First-principles data

Task: estimate the r2SCAN+rVV10 result for CoPS (space group Pca2$_1$, #29).
Answer: net magnetization 0.00 Bohr magnetons per atom

Task: estimate the r²SCAN result for NaNi$_3$O$_6$ (space group Cm, #8) (remark: the magnetic order is undecided).
Answer: net magnetization 0.10 Bohr magnetons per atom

Task: estimate the r²SCAN result for Sr2CoAlO5 (space group Cc).
Answer: net magnetization 0.00 Bohr magnetons per atom

Task: estimate the r2SCAN+rVV10 result for K$_2$TlBiCl$_6$ (space group Fm$\bar{3}$m, #225).
Answer: net magnetization 0.00 Bohr magnetons per atom

Q: What does GGA-PBE give for orthorhombic PbCl$_2$?
A: The net magnetization is 0.00 Bohr magnetons per atom.

Task: estimate the HSE result for LaLuO$_2$F$_2$ (space group P2$_1$, #4).
Answer: net magnetization 0.00 Bohr magnetons per atom

Task: estimate the r²SCAN result for Hg$_4$SO$_4$ (space group P1, #1).
Answer: net magnetization 0.00 Bohr magnetons per atom

Q: What does r²SCAN give for Pa3RhPt2P3 (space group P-6m2)?
A: The net magnetization is 0.00 Bohr magnetons per atom.